With r2SCAN+rVV10, we obtain for a vacuum-separated ZrO2 (110) slab containing 8 cation layers and constructed from the monoclinic structure (space group P21/c) (clean surface) (remark: not checked against measurements) a mean bond length in cation layer 1 (counted from the surface, mean of both faces) of 2.079 Å, a mean bond length in cation layer 2 (counted from the surface, mean of both faces) of 2.137 Å, a mean bond length in cation layer 3 (counted from the surface, mean of both faces) of 2.134 Å and a mean bond length in cation layer 4 (counted from the surface, mean of both faces) of 2.139 Å.